DFT results

Zn-site W near the a-HfO₂/a-InGaZn₄O₇ interface, 2.7 Å into the amorphous InGaZn4O7 from interface 1
functional: HSE06 hybrid DFT
remark: one site in one model; shallow levels aren't counted; includes a wider rearrangement of the stack
stable defect charge from VBM to CBM of amorphous InGaZn₄O₇: 4 e

Al-site Ga near the a-Al₂O₃/a-InGaZn₄O₇ interface, 0.0 Å into the amorphous InGaZn4O7 from interface 2, at a site bonded to 4 O
functional: r2SCAN meta-GGA
remark: one site in one model; shallow levels aren't counted
stable defect charge from VBM to CBM of amorphous InGaZn₄O₇: 0.00 e